DFT results

RPBE on PBEsol geometries run on Ta (Im-3m), interstitial He at the 1/2⟨111⟩ screw dislocation, Burgers vector 1/2⟨111⟩, line along ⟨111⟩, one defect per 8.5 Å of line (remark: the same calculation in r2SCAN missed its lab check) finished: binding energy to the dislocation (positive if they attract) = 0.03 eV
dielectric-dependent r2SCAN hybrid on r2SCAN geometries run on InP (indium(III) phosphide) (#216), substitutional N on the P site at the In-core 30° Shockley partial, Burgers vector 1/6⟨112⟩, line along ⟨110⟩, glide plane (111), core structure: glide set, with its core atoms paired along the line, one defect per 16.7 Å of line (remark: the same calculation in r2SCAN missed its lab check in Si) finished: binding energy to the dislocation (positive if they attract, charge 0) = 0.37 eV
DFT-r2SCAN run on Si (elemental silicon) (#227), Ti interstitial at the 90° Shockley partial dislocation, Burgers vector 1/6⟨112⟩, line along ⟨110⟩, glide plane (111), core structure: glide set, with the single-period reconstruction, one defect per 15.4 Å of line (remark: this method missed its lab check; the clean core has a lower form, which was corrected for) finished: binding energy to the dislocation (positive if they attract, Fermi level 0.08 eV above the valence band) = 0.36 eV, binding energy to the dislocation (positive if they attract, Fermi level 0.59 eV above the valence band) = 0.51 eV
HSE06 on r2SCAN geometries run on GaN (gallium(III) nitride) (#186), interstitial Na at the ⟨a+c⟩ mixed TD, Burgers vector 1/3⟨11-23⟩, line along [0001], glide plane (1-100), lowest core structure found, one defect per 10.4 Å of line (remark: the same calculation in r2SCAN missed its lab check in Si; the core shifts or is rebuilt, so it depends on the defects' spacing; may not be converged with the cell's size; the clean core glided as it trapped holes) finished: binding energy to the dislocation (positive if they attract, Fermi level 1 eV above the valence band) = 3.05 eV, binding energy to the dislocation (positive if they attract, Fermi level 2.79 eV above the valence band) = 4.79 eV